Simulation summary

According to GGA-PBEsol, a (001)-oriented film of VPd (about 12 Å thick, with Ni for the outermost Pd) has a theoretical energy gap of 0.0 eV.